First-principles data

At the HISS level, an O monovacancy near the interface of SnO(001) capped with amorphous Al₂O₃ (2.8-Å depth into SnO relative to interface 2, bonded to 4 Sn atoms) (remark: one site in one model; the same calculation in HSE06 missed its lab check) shows an ε(+1/0) − E_VBM, SnO of 0.01 eV.